## InSc4N5 [Immm]
DFT (LDA) results
remark: doubtful: it includes the strain energy of another functional's geometry
enthalpy of formation: -1.82 eV per atom

## FeSc3Y3P2 [Amm2]
DFT-r2SCAN results
enthalpy of formation: -0.72 eV per atom

## 2H-barium cobaltite [P63/mmc]
DFT-PBEsol results
enthalpy of formation: -1.96 eV per atom

## TiZrBa2O6 [Pmm2]
SevenNet-0 (machine-learned potential) results
enthalpy of formation: -3.20 eV per atom

## Ga2Al2NAsP2 [Cm]
MACE-MPA-0 (machine-learned potential) results
enthalpy of formation: -0.50 eV per atom

## CuNi2Ir [Pmmm]
DFT (LDA) results
remark: doubtful: it includes the strain energy of another functional's geometry
enthalpy of formation: 0.11 eV per atom

## Nb2TiZrN4 [C2/m]
rev-vdW-DF2 results
remark: doubtful: it includes the strain energy of another functional's geometry
enthalpy of formation: -1.53 eV per atom

## MoW2S3Se3 [Cm], isolated sheet, 1-layer
DFT (LDA) results
remark: doubtful: it includes the strain energy of another functional's geometry
enthalpy of formation: -0.78 eV per atom

## Li3VS4 [P-43m]
LAK results
enthalpy of formation: -1.32 eV per atom

## MgMn6Al2GaAs3 [P-6m2]
PET-OMat-S (machine-learned potential) results
enthalpy of formation: -0.19 eV per atom

## FeMnCl4 [C2/m], isolated sheet, 1-layer
rVV10 results
enthalpy of formation: -0.98 eV per atom

## Zr4As5P3 [Pm]
DFT-PBE results
remark: doubtful: it includes the strain energy of another functional's geometry
enthalpy of formation: -0.90 eV per atom

## PtSnS4 [Imma]
DFT-PBEsol results
enthalpy of formation: -0.45 eV per atom

## TiTaPN [I-4m2]
PBE+rVV10L results
remark: doubtful: it includes the strain energy of another functional's geometry
enthalpy of formation: -0.80 eV per atom

## Ti2TaNbSi8 [Pm]
DFT (LDA) results
remark: doubtful: it includes the strain energy of another functional's geometry
enthalpy of formation: -0.54 eV per atom

## Sb2Ga2Se4TeS [Pm]
r2SCAN+rVV10 results
remark: doubtful: it includes the strain energy of another functional's geometry
enthalpy of formation: -0.34 eV per atom